DFT results

Calculations on the reaction Ga-O + NH3 → Ga-NH2 + H-O of one molecule with one Ga-O bond in amorphous InGaZnO4 (at one 1.85 Å bond picked for a low product, with the attacked Ga bonded to 5 O, and the leaving O to 1 Ga and 2 In at angles of 97° and 150° to the bond) with r2SCAN+rVV10 (remark: this method missed its lab check on reaction energies; a learned potential made the glass; other bonds change too; the search is unsure in glasses with a metal; the attacked bond doesn't fully break; includes a lasting rearrangement of the glass) yield a free energy change of the reaction at 25 °C with every gaseous species at 1 bar of 0.37 eV, a free energy change of the reaction at 400 °C with every gaseous species at 1 bar of 1.02 eV and a free energy change of the reaction at 900 °C with every gaseous species at 1 bar of 1.84 eV. Calculations on an O atom (bonded to 1 In, 1 Ga and 1 Zn; 3.75 Å from the defect) at an O vacancy (charge +2; the missing O was bonded to 2 In, 1 Ga and 1 Zn; nearest metals Zn at 2.2 Å, Ga at 2.3 Å, In at 2.5 Å, In at 2.5 Å and Ga at 3.2 Å) in non-crystalline In–Ga–Zn oxide with [In]:[Ga]:[Zn] = 4:1:1 with HSE06 on r2SCAN geometries (remark: such values missed their lab check; a learned potential made the glass; includes a lasting rearrangement of the glass) yield a ¹⁷O NMR quadrupolar coupling parameter C_Q of 5.31 MHz. With r²SCAN, we obtain for an O atom (bonded to 2 In and 2 Zn at 1.95 to 2.20 Å) in amorphous indium-zinc oxide (2:1 In:Zn) (defect-free, quenched sample 5) (remark: such values missed their lab check; a learned potential made the glass) a ¹⁷O NMR quadrupolar coupling parameter C_Q of -2.02 MHz and a quadrupolar asymmetry parameter η<sub>Q</sub> of 0.82. With optB88-vdW//rev-vdW-DF2, we obtain for CH<sub>3</sub>CH<sub>2</sub>CCHCCHCH(ads) on CoSi<sub>2</sub>(110) with Co/Si termination (remark: the same calculation in rev-vdW-DF2 missed its lab check) a formation energy (reference species: CH<sub>4</sub>(g), H<sub>2</sub>(g)) of 5.58 eV. With rev-vdW-DF2, we obtain for HfH(NH)(ads) on HfN(100) with Hf/N termination a d<sub>min</sub>(Hf–N), adsorbate Hf to surface N of 2.06 angstrom, a nearest-neighbor distance from adsorbate Hf to surface Hf of 3.06 angstrom, a d<sub>min</sub>(H–Hf), adsorbate H to surface Hf of 2.02 angstrom, a d<sub>min</sub>(N–Hf), adsorbate N to surface Hf of 2.15 angstrom, an adsorbate Hf–H bond length of 2.10 angstrom and an adsorbate Hf–N bond length of 1.98 angstrom. With r2SCAN-D4//ωB97X-D3(BJ), we obtain for the oxidative addition CoH(PF<sub>3</sub>)<sub>3</sub>(g) + SiH<sub>2</sub>Cl<sub>2</sub>(g) → CoH<sub>2</sub>(SiHCl<sub>2</sub>)(PF<sub>3</sub>)<sub>3</sub>(g) (remark: the same calculation in ωB97M-V missed its lab check on transition metals' reaction enthalpies) an enthalpy change from reactants to products at 298 K of -148.1 kJ/mol. With GGA-PBEsol, we obtain for the band of the symmetric N-H stretch of NH2 bonded to Si (2 modes per cell) at the reacting site after the step N-H* + HfCl4 → N-HfCl3* + HCl on α-cristobalite SiO<sub>2</sub>(101) with a surface NH<sub>2</sub> density of 4.9 nm⁻² (1.6 nm² cell) (remark: one of several forms of this termination; the product may have lower forms) an avg. bond length (stretching bonds) of 1.025 angstrom. With PBEsol on HSE06 geometries, we obtain for Mg on Ga's site next to O on P's site in zinc-blende GaP [F-43m] (charge -1, spin 1/2, about Cs symmetry, nucleus: P with 4 Ga at 2.36 to 2.38 Å, 2.38 Å from the atom with the most spin) a site spin magnetisation (Voronoi-cell integration) of 0.044 electrons. With r2SCAN on r2SCAN+rVV10 geometries, we obtain for a C atom (bonded to 2 H and 2 C; one of 2 alike) of intact adsorbed BuSH on F-terminated m-HfO<sub>2</sub>(-111) (18.3 F nm⁻²) (coverage 0.76 per nm²) (remark: the surface is metastable, as it has a lower form; a bond of the surface opens) a ground-state QTAIM charge of C of 0.06 e, a Bader charge on C in the core-hole state, including the charge of the hole of -1.06 e, a Bader electron gain ΔN of the adsorbate in response to core ionization (overestimates the transferred charge) of 0.08 and a CLS_max − CLS_min for C 1s over like atoms (initial state) of 0.29 eV. Calculations on a pair made of substitutional oxygen on the arsenic site and substitutional copper on the gallium site in zincblende gallium monoarsenide (charge -1, atom: As with 1 Cu at 2.30 Å and 3 Ga at 2.41 to 2.43 Å, 2.3 Å from the defect) with r²SCAN yield an As Bader charge q (ground state) of -0.61 e and a Δq<sub>Bader</sub>(As) relative to the pristine bulk of 0.06 e. With r²SCAN, we obtain for a pair made of hydrogen in an interstitial position and substitutional scandium on the hafnium site in ordered Hf<sub>0.5</sub>Zr<sub>0.5</sub>O<sub>2</sub> [Pc] (net spin 0 μB at charge 0 and 1 μB at charge -1) (remark: one charge is never the lowest (negative U); one charge would lose its carrier to a band; from an extrapolated curve; such barriers missed their lab check, and real ones can be far lower) a classical e⁻ capture barrier (CCD curve crossing, q<sub>initial</sub> = 0) of 0.27 eV and an electron capture barrier from Marcus theory (initial charge state 0) of 0.29 eV. Calculations on an O atom (bonded to 1 Ga and 3 Zn; 2.87 Å from the defect) at interstitial H (charge -1; as H on metal; nearest metals Zn at 1.7 Å, Zn at 1.8 Å, Zn at 2.8 Å, Zn at 3.3 Å and Zn at 3.4 Å) in amorphous gallium-zinc oxide (1:5 Ga:Zn) with r²SCAN (remark: such values missed their lab check; a learned potential made the glass; usually not the lowest form at this charge) yield a ¹⁷O NMR quadrupolar coupling parameter C_Q of 4.00 MHz and a quadrupolar asymmetry parameter η<sub>Q</sub> of 0.41.